Crystal	Space group	Case	Method	Remark	Result	observed
2H-WS2	P63/mmc	-	r2SCAN+rVV10	-	magnetic moment 0.00 μB per atom	-
K$_2$Hf$_2$Se$_5$	No. 36	(010)-oriented surface	r²SCAN	perhaps lowered by a distortion	surface energy 0.38 J/m²	-
Ba$_3$GaN$_3$	No. 176	(0001)-oriented surface	r²SCAN	-	ionization energy 2.84 eV	-
Ta$_2$MoO$_6$	No. 10	-	r2SCAN+U	-	formation energy -2.72 eV per atom	-
Zr$_5$Si$_2$P$_2$	No. 64	-	r²SCAN	-	shear modulus 56 GPa; Young's modulus 149 GPa	-
Nb$_4$O$_5$	No. 87	-	PBEsol	-	formation energy -2.04 eV per atom	-
Sr$_2$HfSiO$_6$	No. 225	Ag in an interstitial position	the study of a defect (r2SCAN, against HSE06's band edges)	-	defect's formation energy in mid-gap, under the growth that favours it 7.67 eV; mid-gap cost of interstitial Ag from its element 7.67 eV	-
BiGaF$_8$	No. 12	-	r2SCAN+rVV10	-	density 4.76 g/cm³; energy above competing phases 27 meV/atom; cohesive energy 3.61 eV/atom	-
CuIn3P2S2	P-4m2	-	DD-r2SCANH with spin-orbit coupling	-	theoretical band gap 0.89 eV	-
MgSc$_4$Al$_6$O$_{16}$	No. 12	neutral vacancy on the O sublattice, O-rich conditions	r²SCAN	-	formation energy 6.73 eV	-
Ag$_3$AlSb$_2$S$_6$	No. 148	-	r2SCAN+rVV10	-	shear modulus 13 GPa; Young's modulus 35 GPa	-
Cs12Ag5BiCuV5Te20Se4	F222	neutral Ag vacancy	r2SCAN+rVV10	-	change of the net moment by a vacancy 0.84 μB	-
Sc3In(SH)4S4	P3m1	(01-12) surface	r²SCAN	-	surface energy 0.29 J/m²	-
TbCuS$_2$	No. 14	H in an interstitial position	r2SCAN+rVV10, against HSE06's band edges	4f levels left out	defect's donor level, below the conduction-band bottom 0.98 eV; defect's acceptor level, above the valence-band top 1.20 eV; defect's deepest level, from the nearer band edge 0.98 eV	-
Na2S2O7	C2	-	HSEsol	-	theoretical least direct gap 7.41 eV; density 2.56 g/cm³; energy above competing phases 26 meV/atom	Na2S2O7 (P-1): density 2.658 g/cm³
LaTiClF6	P63/mmc	-	r²SCAN	-	electronic permittivity by r2SCAN 2.84	-
HgCd$_6$Te$_7$	No. 146	-	r2SCAN+rVV10	-	density 6.06 g/cm³; energy above competing phases 2 meV/atom; cohesive energy 2.34 eV/atom	-
TlSbO$_4$	No. 15	-	r²SCAN	-	formation energy -1.14 eV per atom	-
Mn$_7$(As$_3$O$_6$)$_2$(OH)$_8$	No. 148	-	r2SCAN+U+rVV10	-	volume 13.3 Å³ per atom	-
KTl3Cr2V2F12	P-4m2	neutral V vacancy	r²SCAN	-	change of the net moment by a vacancy 3.88 μB	-
NaLa$_4$Y$_{22}$N$_{26}$	No. 123	NSP calculation	r²SCAN	-	formation energy -1.81 eV per atom	-
LiBiTiO$_4$	No. 13	-	HSE06	-	theoretical least direct gap 3.69 eV	-
Zr$_2$W$_3$Re	No. 166	(01$\bar{1}$5)-oriented surface	r²SCAN	-	work function 3.99 eV	-
Ba$_{14}$AcBi$_7$In$_6$O$_{42}$	No. 148	-	r2SCANh	-	volume 15.4 Å³ per atom	-